Task: estimate the DFT-r2SCAN result for a (11-1)-oriented surface of yttrium gallium selenide (Y6GaSe5) in No. 12.
Answer: work function φ 2.07 eV

Q: What does DFT-r2SCAN give for a (10-14)-oriented surface of Fe-Rh compound Fe4Rh3 in No. 166?
A: The work function φ is 4.36 eV.

Q: What does DFT-PBEsol give for a (010)-oriented surface of platinum germanide (PtGe2) in No. 58?
A: The work function φ is 4.61 eV.

Q: What does DFT-r2SCAN give for a (102)-oriented surface of Ti-Ir-Al compound TiIr3Al2 in No. 123?
A: The work function φ is 4.19 eV.